Calculated properties

transition-state theory on HSE06-D3(BJ)//r²SCAN+rVV10 gives the reaction Mg(C5H5)2(g) + NH2* → NH(MgC5H5)* + C5H6(g) (exchange with a surface group; the two bonds swap partners) at a surface Ga atom on otherwise clean In0.25Ga0.75N(10-10) (a neighbouring N bears H, 1.39 nm² cell) (remark: not checked against measurements; a higher saddle may lie on the way; a lower path may exist; crowded by its periodic images; one random arrangement of the alloy; the products lie above the transition state; the saddle covers only a later part of the step) a log10 of the rate constant of crossing the barrier in s⁻¹ (from the start of the path, 700 °C) of 4.1, a log10 of the rate constant of crossing the barrier in s⁻¹ (from the start of the path, 900 °C) of 5.7 and a log10 of the rate constant of crossing the barrier in s⁻¹ (from the start of the path, 1100 °C) of 6.8. hybrid DFT (HSE06) gives a near-interface oxygen vacancy at SiO₂/4H-SiC(112̄0) (at a depth of 2.0 Å in amorphous SiO₂ from interface 1, 2-fold coordinated by Si) (remark: one site in one model; the defect moves or rebonds away from this site) a net spin moment (charge state -2) of 0.00 μB and a shortest distance across the vacancy, Si-Si (charge state -2) of 2.37 Å. DFT (r2SCAN) gives an O atom (bonded to 2 In and 1 Ga; 3.55 Å from the defect) at an O vacancy (charge +2; the missing O was bonded to 2 In and 1 Ga; nearest metals In at 2.1 Å, In at 2.2 Å, Ga at 2.2 Å, In at 3.2 Å and In at 3.9 Å) in amorphous In-Ga-Zn oxide (In:Ga:Zn = 4:1:1) (remark: not checked against measurements; a learned potential made the glass; without the cell's charged background, about 0.2 eV higher per unit of positive charge; with the core hole its sign may differ) an initial-state O 1s binding-energy shift (relative to its element's mean in the defect-free film) of -0.14 eV and an initial-state O 1s binding-energy shift (relative to the same atom without the defect) of -0.19 eV. r²SCAN-D4//ωB97X-D3(BJ) gives the ionizing electron–AuCl(CO) collision in the gas phase that yields the AuCl cation, a neutral CO fragment and 2 free electrons (remark: not checked against measurements) a thermochemical threshold energy at 0 K of 13.00 eV. ωB97M-V//ωB97X-D3(BJ) gives the gas-phase dissociation AlCl2(OiPr)⁺ → AlCl2 + OiPr⁺ (rearranged) (remark: not checked against measurements) a dissociation energy at 0 K of 0.70 eV. RPBE ΔSCF on r²SCAN+rVV10 geometries predicts that a surface Rh atom (bonded to 9 Rh, and to N of the adsorbate; 0.2 Å above the adsorbate-free surface's top heavy atom) beside intact adsorbed NMe3 on bare Rh(111) (coverage 1.01 per nm²) (remark: its lab check passed, but had no case like this) has a core-level Rh 3d5/2 binding energy (from the Fermi level, calibrated to one measured line) of 307.07 eV and a core-level Rh 3d5/2 binding-energy shift (relative to the substrate's own line) of -0.15 eV. r²SCAN+rVV10 gives HF adsorbed on bare wurtzite ZnO(10-10) (coverage 0.75 per nm², reacted: split into F (on Zn) and H (on O), 1 F-H bond opened) (remark: not checked against measurements) a reactive adsorption energy from the gas (negative if exothermic) of -1.55 eV. DFT-PBEsol predicts that rutile-type TiO₂ ((110) film strained 25% of the way to the lattice of SnO2, space group Ima2) (remark: not checked against measurements) has a strain energy relative to the stress-free cell of 25.6 meV per formula unit, a mean in-plane stress (positive if tensile) of 6.7 GPa, a strain imposed on the film's plane through the basal lattice constant (positive if tensile) of 0.96 % and a strain imposed on the film's plane through lattice constant c (positive if tensile) of 2.32 %. optB88-vdW//rev-vdW-DF2 predicts that the reaction 7 AlH3(N(CH3)3)(g) + TiI4(g) → Al3Ti(s) + 4 AlH2I(g) + 7 N(CH3)3(g) + 13/2 H2(g) (remark: this method missed its lab check, putting depositions too far uphill) has an electronic reaction energy of 3.72 eV, a reaction free energy with each gas at 1 bar (200 °C) of -2.82 eV, a reaction free energy with each gas at 1 bar (300 °C) of -4.06 eV and a reaction free energy with each gas at 1 bar (400 °C) of -5.30 eV. rev-vdW-DF2 gives Ti substituting for one Pd atom at a depth of 4.5 Å in Pd(111) (remark: this method missed its lab check on pure metals) a substitution energy (Ti taken from solid Ti, Pd returned to solid Pd) of -3.38 eV. optB86b-vdW on r²SCAN geometries gives Ge migration by the vacancy mechanism in TiSi2 in Fddd (on Si's site, paired with a vacancy of Si, axes a < b < c) (remark: not checked against measurements; activation energies built on it missed their lab check) a migration barrier (within the (001) plane) of 0.53 eV, a upper bound on the migration barrier (in all three dimensions) of 0.72 eV and a top of the highest hop in which the guest moves (above the lowest guest-vacancy pair) of 0.40 eV. binary-encounter-Bethe (BEB) theory on Hartree-Fock orbitals with an ωB97M-V threshold predicts that gaseous Ge(NH2) (name: amidogermanium) (remark: not checked against measurements) has a total electron-impact ionization cross section at 8 eV of 0.353 Å², a total electron-impact ionization cross section at 10 eV of 0.903 Å², a total electron-impact ionization cross section at 12 eV of 1.51 Å², a total electron-impact ionization cross section at 15 eV of 2.61 Å², a total electron-impact ionization cross section at 20 eV of 4.00 Å² and a total electron-impact ionization cross section at 30 eV of 5.73 Å². DD-RSH-CAM gives Ru at an interstitial site in GaAl₇N₈ in Cm (ordered phase of the alloy) (remark: a lower state may be missing; less sure for a partly filled d or f shell; a charge may not be stable; this method missed its lab check) a transition level above valence band (+1/0) of 4.38 eV, a transition level below conduction band (+1/0) of 1.61 eV, a transition level above valence band (0/-1) of 4.60 eV and a transition level below conduction band (0/-1) of 1.39 eV. rev-vdW-DF2 predicts that Al(CH₃CH(CH₃)O)(CH₃)(ads) on gamma-TiAl(110) (Al-terminated) has a C-O bond length within the adsorbate of 1.46 Å. HSE06 on r²SCAN geometries predicts that an excess Ru atom in non-crystalline ZrO₂ (Fermi level at the middle of the band gap) (remark: not checked against measurements; a learned potential made the glass) has a most stable charge state of 2 e. HSE06 ΔSCF on r²SCAN+rVV10 geometries predicts that a surface O atom (bonded to H and Si, and to Hf of the adsorbate; level with the adsorbate-free surface's top heavy atom) beside the adsorbed product of the step O-Hf(NEtMe)3* + H2O2 → O-Hf(NEtMe)2(OOH)* + HNEtMe (earlier: Hf(NEtMe)4 binds at O-H and loses NEtMe as HNEtMe) on α-cristobalite SiO₂ (101) with silanol number αOH = 4.9 nm⁻² (single silanols) (θ = 0.61 nm⁻²) (remark: its lab check passed, but had no case like this; the product may have lower forms) has a core-level O 1s binding energy (from the vacuum level of the adsorbate-free surface, calibrated to one measured line) of 539.12 eV and a core-level O 1s binding-energy shift (relative to the substrate's own line) of 1.17 eV.